Calculated properties

With HSE06 hybrid DFT, we obtain for N_O + H near the interface of amorphous SiO2 on amorphous InGaZnO4 (1.3 Å into the amorphous SiO2 from interface 1) (remark: one site in one model; the passivant doesn't stay bonded at the defect; this method missed its lab check) an a_iso (14N, atom with the most spin, q = +1) of 31.2 MHz.